Crystal  Space group  Functional  Result
Ta2Nb4Si3C3  C2/c, #15  r2SCAN  mean Bader basin volume (Ta) 12.9 Å³; mean Bader basin volume (Nb) 12.8 Å³; mean Bader basin volume (Si) 18.3 Å³; mean Bader basin volume (C) 11.4 Å³
La3Ru  Pnma, #62  r2SCAN  width of hyperbolic range 0.00 eV; mean interband ε2 from 800 to 2500 nm 47